DFT results

Pb2SeO4F2 (No. 15)
functional: DFT-r2SCAN
volume: 15 Å³/atom